Simulation summary

Within PET-OMAD-S (machine-learned potential), beta-Si3N4 (space group P63/m) is found to have an energy per atom referenced to the P31c structure of 2.98 meV atom⁻¹.